Simulation summary

We ran hybrid DFT (HSE06) on H at an interstitial site in amorphous In-Zn oxide (In:Zn = 1:1 at. ratio) (mean over sites) (remark: a learned potential made the glass; probably too shallow; leaves out levels buried in the valence band, so may be too shallow; some of its traps are shallow in r2SCAN, and may ionise in a larger cell) and found that its occupied KS level of H measured from the conduction-band minimum, q = -1 is -1.53 eV. We ran DD-PBE0 on interstitial hydrogen in amorphous indium gallium zinc oxide (In:Ga:Zn = 4:2:3) (mean over sites) (remark: a learned potential made the glass; leaves out levels buried in the valence band, so may be too shallow) and found that its occupied KS level of H measured from the conduction-band minimum, q = -1 is -2.63 eV. We ran DD-PBE0 on interstitial hydrogen in amorphous indium gallium zinc oxide (In:Ga:Zn = 5:1:6) (mean over sites) (remark: a learned potential made the glass; leaves out levels buried in the valence band, so may be too shallow) and found that its occupied KS level of H measured from the conduction-band minimum, q = -1 is -2.44 eV. We ran hybrid DFT (HSE06) on interstitial H in amorphous InGaZnO4 of low density (5.24 g/cm³) (mean over 4 sites with 1 Ga around the site) (remark: a learned potential made the glass; probably too shallow; leaves out levels buried in the valence band) and found that its occupied KS level of H measured from the conduction-band minimum, q = -1 is -2.25 eV. We ran hybrid DFT (HSE06) on interstitial H in amorphous In-Ga-Zn oxide (In:Ga:Zn = 2:1:2) (mean over 7 sites with 1 In + 1 Zn around the site) (remark: a learned potential made the glass; probably too shallow; leaves out levels buried in the valence band) and found that its occupied KS level of H measured from the conduction-band minimum, q = -1 is -1.79 eV. We ran HISS on interstitial hydrogen in amorphous indium gallium zinc oxide (In:Ga:Zn = 5:1:3) (mean over sites) (remark: a learned potential made the glass; leaves out levels buried in the valence band, so may be too shallow) and found that its occupied KS level of H measured from the conduction-band minimum, q = -1 is -2.37 eV. We ran HSE06 (relaxed in HSE06) on interstitial hydrogen in amorphous indium gallium zinc oxide (In:Ga:Zn = 3:1:2) (mean over sites) (remark: a learned potential made the glass; probably too shallow; leaves out levels buried in the valence band, so may be too shallow) and found that its occupied KS level of H measured from the conduction-band minimum, q = -1 is -1.88 eV. When H at an interstitial site in amorphous Ga-Zn oxide (Ga:Zn = 1:2 at. ratio) (mean over sites) is calculated with HSE06 (relaxed in HSE06) (remark: a learned potential made the glass; probably too shallow; leaves out levels buried in the valence band, so may be too shallow), the occupied KS level of H measured from the conduction-band minimum, q = -1 is -2.35 eV. When interstitial hydrogen in amorphous indium gallium zinc oxide (In:Ga:Zn = 1:3:6) (mean over sites) is calculated with HISS (remark: a learned potential made the glass; leaves out levels buried in the valence band, so may be too shallow), the occupied KS level of H measured from the conduction-band minimum, q = -1 is -2.97 eV.